DFT results

CaMg$_{2}$Ni$_{9}$ (0001) (space group R$\bar{3}$m), terminated by half a layer of Ni, with Mg beneath by r2SCAN => outer atoms move out from slab middle (Ni) -0.09 Å